First-principles data

According to DFT (PBEsol), MgZn₂O₃ in P3̄m1, no. 164 has a shear modulus (Hill average) of 82.37 GPa, a Young's modulus (Hill average) of 214.1 GPa, an elastic constant C11 of 301.5 GPa, an elastic constant C12 of 119.4 GPa and an elastic constant C13 of 111.6 GPa.